Si(100)(2×1) with two Cl atoms per dimer (one on each Si), etch step (*Ge)(*Si)(*SiCl)SiCl + HCl(g) → (*Ge)(*SiCl)SiCl2 + *SiH (HCl breaking the Si-Si back bond; Ge in place of one of the site's Si neighbours), 1.18 nm² cell; HSE06-D3(BJ)//r2SCAN+rVV10 with a ωB97M-V cluster correction (remark: r2SCAN+rVV10 missed its lab check on barriers; a higher saddle may lie on the way); activation barrier (from the adsorbed state) 1.84 eV; transition-state energy (relative to the separated reactants) 1.69 eV; reverse barrier 1.63 eV; overall barrier (largest rise from any state to a later one) 1.84 eV